r2SCAN predicts that a substitutional barium impurity at the hafnium site adjacent to a vacant oxygen site in monoclinic hafnium oxide (space group P21/c) (charge 0, on the O site with 3 Hf at 2.04 to 2.14 Å) (remark: such values missed their lab check) has an O 1s binding energy shift relative to defect-free bulk in the initial-state approximation (single atom 4.8 Å from the defect centre) of 0.62 eV.